Simulation summary

r2SCAN run on tetragonal MgLaInSiO6 (I-4, tetragonal) (remark: doubtful: the cell and its end members may not have kept one structure) finished: MgLa2SiO6–MgIn2SiO6 mixing energy (I4/m endmembers as reference) = 12.38 meV/atom